## Sc6AlN7 in R-3, phosphorus substitutional on nitrogen (P_N) (next to 6 Sc), 1 in every 14 substituted
DD-r2SCANH results
calculated widest band gap in the vicinity of the Fermi level: 0.837 eV
calculated energy separation between the highest filled and lowest empty states: 0.837 eV

## TiSiC2 in Pmc2_1
TASK results
remark: doubtful
average electron effective mass: 0.60 m0

## Sc2PAs in R-3m, Sb substituting for P, 1 in 13
HSE results
ΔE_sub: 1.58 eV

## CsCl-type cobalt monoaluminide, manganese substitutional on aluminum (Mn_Al), doped with 3.12% manganese
GGA-PBEsol results
density of states within about 0.4 eV of the Fermi energy: 0.492 states/eV per atom
spin polarization near E_F: 9.36 %
total spin moment m_s of the cell: 4.98 μ_B
maximum site-projected spin moment: 2.964 μ_B

## SrB2C2 in I4/mcm
PET-OMat-S (machine-learned potential) results
C44: 49.72 GPa
VRH Poisson's ratio: 0.215
longitudinal sound velocity v_l (polycrystalline): 8.048 km s⁻¹
transverse wave speed c_T in a polycrystalline solid: 4.851 km s⁻¹
Debye temperature derived from elastic moduli: 697.4 K

## Fe3RuCo2Ni2 in Fmm2
BEEF-vdW results
density of states within about 0.4 eV of the Fermi energy: 1.192 states/eV per atom
spin polarization near E_F: -3.16 %
maximum site-projected spin moment: 2.514 μ_B

## YFeB in P4/nmm, neutral vacancy on the yttrium sublattice (V_Y), 24 atoms/cell
PBEsol+DMFT results
largest persistent d-electron local moment in the paramagnet: 0.466 μ_B
largest instantaneous d-shell magnetic moment: 1.777 μ_B

## Ni6In2BiSb in P-6m2, neutral antimony-on-indium antisite defect (Sb_In), 30-atom supercell, elemental reference states
HSE results
remark: doubtful: it includes the strain energy of another functional's geometry
E_f: -0.49 eV